Computed values

Crystal; Theory; Remark; Thermochemical threshold at 0 K [eV]
the gas-phase dissociative ionization e⁻ + MoCpH → MoH⁺ + Cp + 2 e⁻; ωB97M-V//ωB97X-D3(BJ); "not checked against measurements; a ground state's spin is unsure"; 10.61